{"compound": "AgMg2GaTe4", "space_group": "I-42m, #121", "system": "self-trapped hole polaron", "method": "r²SCAN+rVV10", "remark": "no self-trapped carrier was found", "EST [eV]": 0.00}
{"compound": "Nb2O2(SO4)3", "space_group": "Pna21", "system": "self-trapped hole", "method": "DFT-r2SCAN", "EST [eV]": 1.02, "energy level above the valence band maximum [eV]": 2.56, "strain energy of the distorted lattice [eV]": 1.54}